## hexagonal Li₂NiMo₃N₆ in P6₃/mcm, (0001)-oriented surface
r2SCAN results
vacuum work function: 3.29 eV